Calculated properties

Ge(111) slab with every first-layer Ge singly terminated by H, Cl atom (in ClMoO2; bonded to Mo) of the adsorbed product of the step Ge-H* + MoO2Cl2 → Ge-MoO2Cl* + HCl, surface concentration Γ = 0.80 nm⁻² / PBEsol ΔSCF on r2SCAN+rVV10 geometries (remark: not checked against measurements; the product may have lower forms; less sure, as electrons probably drifted into a level that the hole pulls down) / Cl 2p3/2 XPS chemical shift referenced to the Cl atom bonded to Mo in the free MoO2Cl2 molecule: -2.57 eV
H-passivated Si0.5Ge0.5(100)-2×1 (one H on every dimer atom) after an uptake of 3.3 HCl/nm², recoil ejection of H from the surface, PKA: H with 1 H–Ge bond to the surface, depth from topmost atom: 2.10 Å, direction: outward normal, cell: 1.22 nm², temperature: 0 K / RPBE on r2SCAN geometries (remark: not checked against measurements) / ΔE for removal of neutral H to infinity (all atoms frozen): 2.96 eV
InP, magnesium substitutional on indium complexed with phosphorus on the indium site, charge -1, C1 symmetry, local vibrational mode: the 5th highest of 14 found about its light atoms, mostly of atoms other than the defect's P and Mg, in a phonon gap / DFT-r2SCAN (remark: its lab check passed, but had no case like this; further local modes may be missing) / mode frequency (harmonic): 282 1/cm
amorphous SiO2 with a surface OH density of 4.1 nm⁻², reaction O-H* + O-Y(MeCp)2* → (O)2Y(MeCp)* + MeCpH (later ligand exchange; following O-H* + Y(MeCp)3 → O-Y(MeCp)2* + MeCpH; the grafted Y is bonded to one O and one OH of the surface), simulation cell of area 1.45 nm² / r2SCAN+rVV10 (remark: not checked against measurements; one patch of a glass that a learned potential made) / energy of the separated products relative to the initial state: 1.89 eV / energy of reaction to the separated products at the best site found: 1.24 eV / reaction energy to the adsorbed products, before desorption: 0.01 eV / energy of desorption of the volatile reaction product: 1.89 eV